Computed values

According to r2SCAN, MnCoNaRbSe3 (space group No. 2) (remark: the magnetic order is undecided) has a net magnetization of 0.07 μ_B/atom. According to r2SCAN, AlTi2N (space group No. 194) has a net magnetization of 0.00 μ_B/atom.